- H-terminated diamond(111) with a single H on every uppermost C atom, etch step (*C)3CH + CF3(g) → (*C)3C• + CHF3(g) (CF3• taking H), 0.88 nm² cell: HSE06-D3(BJ)//r2SCAN+rVV10 with a CCSD(T) cluster correction (remark: not checked against measurements) reactant adsorption energy (negative if bound) -0.14 eV, reaction energy ΔE_r (free reactants → free products) -0.25 eV, reaction energy from separated reactants to adsorbed products -0.49 eV, E_des of the gaseous product 0.24 eV
- β-Si3N4(0001) with NH2 and NH coverages of 6.0 and 6.0 nm⁻², etch step (*N)2(*NH)SiF + HF(g) → (*N)2SiF2···*NH2 (HF adding across the Si-N back bond (to *NH); biaxially strained by +2%), 1.56 nm² cell: r2SCAN+rVV10 (remark: not checked against measurements) reactant adsorption energy (negative if bound) -0.82 eV
- clean Si(111)-2×2 with adatoms, reaction H2S(g) → SH* + H* (dissociative adsorption; SH goes to the Si adatom and H to the Si rest atom) at an adatom and the nearest rest atom (bare Si and bare Si), 1.54 nm² cell: RPBE//r2SCAN+rVV10 (remark: not checked against measurements) adsorption energy before reaction (negative if bound) -0.07 eV, energy of reaction, from isolated reactants to product -1.87 eV
- (101) surface of α-cristobalite SiO2 with 4.9 Q³ silanols per nm², reaction O-Si(NCO)3* + NH3 → O-Si(NCO)2(NH2)* + HNCO (co-reactant's ligand exchange; following O-H* + Si(NCO)4 → O-Si(NCO)3* + HNCO; the grafted Si is bonded to one O of the surface), 1.63 nm² cell: r2SCAN+rVV10 (remark: not checked against measurements; the reference surface relaxed to a lower form) reactant adsorption energy (negative if bound) -0.74 eV, reaction energy from separated reactants to separated products at the most favorable site found 0.10 eV
- otherwise H-saturated Ge(001)(2×1), reaction AsCl3(g) → AsCl2* + Cl* (dissociative adsorption) at the two atoms of one dimer (bare Ge and bare Ge), 2.56 nm² cell: r2SCAN+rVV10 (remark: not checked against measurements) adsorption energy before reaction (negative if bound) -0.65 eV, energy of reaction, from isolated reactants to product -2.50 eV
- clean (111) surface of Rh, reaction BH3 → BH2* + H* (dissociative adsorption), 0.99 nm² cell: RPBE//r2SCAN+rVV10 (remark: not checked against measurements; its electronic state is in doubt; r2SCAN+rVV10's magnetism here may be an artefact) adsorption energy before reaction (negative if bound) -1.96 eV
- LaF3 (0001) surface, ligand transfer F* + AlCl(CH3)2 → Cl* + AlF(CH3)2, which hands Cl to a top La atom (originally bonded to 9 F; already with 2 Cl in place of as many F), 1.33 nm² cell: ωB97M-V//r2SCAN+rVV10 (remark: not checked against measurements) adsorption energy before reaction (negative if bound) -1.89 eV, reaction energy ΔE = E(separated products) − E(separated reactants) -0.40 eV, reaction energy from the separated reactants to the adsorbed products, before desorption -2.35 eV, E_des(product) 1.96 eV
- otherwise clean AlN(10-10) surface, reaction GeH4(g) + NH2* → NH(GeH3)* + H2(g) (exchange with a surface group; the molecule's Ge atom gives one of its own H atoms to the leaving group, and takes the surface's) at a surface Al atom, a neighbouring N bears H, 1.23 nm² cell: RPBE//r2SCAN+rVV10 (remark: not checked against measurements; the reference surface relaxed to a lower form; the surface rearranged as it relaxed) adsorption energy before reaction (negative if bound) -0.03 eV, net reaction energy including product desorption, from separated reactants to separated products 0.52 eV, reaction energy from separated reactants to adsorbed products, before desorption 0.48 eV, energy required to desorb the gaseous product 0.04 eV